Simulation summary

PBEsol predicts that zabuyelite (Li2CO3) (space group C2/c) has a shortest bond length from O to its first coordination sphere of 1.281 Å and a maximum distance from O to its first-shell neighbors of 1.302 Å.